{"formula": "one Pd adatom on the H-saturated 4H-SiC(0001) surface, a single H on each topmost Si atom", "xc": "HSE06//r2SCAN+rVV10", "remark": "the same calculation in r2SCAN+rVV10 missed its lab check on barriers", "lowest hopping diffusion barrier [eV]": 0.181}
{"formula": "bare (-111) surface of monoclinic HfO₂", "case": "Cl atom (in Cl3Si; bonded to Si) of the adsorbed product of the step SiCl3* → SiCl2* + Cl* (earlier: Si2Cl6 dissociates at its bond to SiCl3; SiCl3 = trichlorosilyl), adsorbed at an areal density of 0.76/nm²", "xc": "HSE06 ΔSCF on r2SCAN+rVV10 geometries", "remark": "its lab check passed, but had no case like this; the product may have lower forms", "binding energy Eb of the chlorine 2p3/2 level with respect to the vacuum level of the surface without adsorbates (calibrated to one measured line) [eV]": 204.29}
{"formula": "bilayer of GaSe-type GaInSe2 (Se-In-Ga-Se from the bottom) on ZrSe2 in AbC CbbC stacking", "case": "stacking sequence read from the bottom up, capital letters denote anions, lattice-matched by strain", "xc": "HSE06-D3(BJ) on r2SCAN+rVV10 geometries", "remark": "not checked against measurements", "Δφ (electrostatic potential in vacuum, above minus below) [mV]": 354.7}
{"formula": "adsorbed N₂H₄ → adsorbed NH₂NH + adsorbed H on Ru(0001) bearing 1.9 adsorbed chd per nm²", "case": "1.59 nm² cell, chd: 1,3-cyclohexadiene", "xc": "harmonic transition-state theory on optB88-vdW//rev-vdW-DF2", "remark": "the same calculation in rev-vdW-DF2 missed its lab check on clean surfaces' barriers; any barrier to entering the layer is left out", "log10 of the reactive sticking coefficient at 300 °C, neglecting site blocking by the layer": 0.0}
{"formula": "Mg diffusion along the coincident-site Cu(111)/SiO₂(0001) heterointerface (O-terminated α-quartz SiO₂)", "case": "commensurate 4:1 interface supercell, rotated 0°, SiO₂ strained 2.8%/2.8%", "xc": "RPBE", "remark": "the same calculation in r2SCAN missed its lab check; an idealized interface", "energy of substitutional Mg paired with an Cu-site vacancy, relative to the lowest-energy Mg state there [eV]": 0.00, "energy penalty for Mg as an interstitial or interstitialcy relative to its most stable state there [eV]": 0.46}
{"formula": "amorphous indium gallium zinc oxide with an atomic ratio of In:Ga:Zn = 1:3:2", "case": "Ga atom (bonded to 4 O; 3.54 Å from the defect) at an O vacancy (charge +2; the missing O was bonded to 1 In, 1 Ga and 2 Zn; nearest metals Ga at 2.0 Å, Zn at 2.1 Å, Zn at 2.5 Å, In at 2.7 Å and Ga at 3.5 Å)", "xc": "DFT-r2SCAN", "remark": "not checked against measurements; a learned potential made the glass; includes a lasting rearrangement of the glass; without the cell's charged background, about 0.2 eV higher per unit of positive charge; with the core hole its sign may differ", "initial-state gallium 1s core-electron binding energy minus its mean value in the film without defects [eV]": 0.11, "initial-state Ga 1s core-level binding energy shift relative to the same atom in the defect-free structure [eV]": 0.01}
{"formula": "purple plague", "sg": "Fm-3m", "case": "substrate-free layer, 0.42 nm thick, parallel to the (110) plane, 2-monolayer film, J ∥ [1-10], 300 K", "xc": "PBEsol on rescaled r2SCAN geometries", "remark": "not checked against measurements", "ballistic conductance per width G/W at -0.2 eV relative to the Fermi level [G₀/nm]": 3.79, "ballistic conductance per width G/W at -0.1 eV relative to the Fermi level [G₀/nm]": 3.56, "ballistic conductance per width G/W at +0.1 eV relative to the Fermi level [G₀/nm]": 3.33, "ballistic conductance per width G/W at +0.2 eV relative to the Fermi level [G₀/nm]": 4.13}
{"formula": "an O vacancy with added 2 H near the interface of Al2O3 on 4H-SiC(0001)", "case": "0.8 Å into the amorphous Al2O3 from interface 1, the Si face, (0001), of 4H-SiC against Al2O3", "xc": "DFT-r2SCAN", "remark": "one site in one model; shallow levels aren't counted", "stable charge state at the VBM of 4H-SiC [e]": 2, "stable charge q for a Fermi energy at the 4H-SiC conduction-band edge [e]": 0.00}